Calculated properties

| formula | space group | system | functional | computed minimum direct band gap [eV] |
|---|---|---|---|---|
| AlGaN2 | P3m1 | -1.2% uniaxial strain along [11-20] | SCAN0 | 4.753 |